DFT results

Calculations on intermetallic Ti3Rh4Au [R-3m, no. 166] with hybrid DFT (HSE06) yield a DOS near EF (about ±0.2 eV) of 0.403 states/eV per atom. Calculations on SrCuGe [I41md] with vdW-DF3-opt1 yield a DOS near EF (about ±0.2 eV) of 0.481 states/eV per atom. Calculations on a slab model of the (0001) surface of intermetallic Mg2Sc3Pd4 (ca. 9 Å thick, in the ordered crystal's own setting, outermost Sc sites occupied by Hf) with DFT (PBEsol) yield a DOS near EF (about ±0.2 eV) of 0.834 states/eV per atom. With DFT (LDA), we obtain for intermetallic Hf6PdGa2(10-10) [P-62m, no. 189] (6.7 Å thick) a DOS near EF (about ±0.2 eV) of 1.268 states/eV per atom.